Simulation summary

Task: estimate the r²SCAN result for Ti5CuSb2 (I4/mcm).
Answer: states at the Fermi level 0.81 per eV per atom

Q: What does r²SCAN shifted to the HSE06 gap give for Y$_{5}$O$_{4}$(SeO$_{3}$)$_{2}$Cl$_{3}$ (C2/m)?
A: The refractive index at long wavelengths is 1.89, the electronic permittivity is 3.56, the refractive index at 589 nm is 1.92, the birefringence at long wavelengths is 0.098, the birefringence at 589 nm is 0.105 and the Abbe number is 42.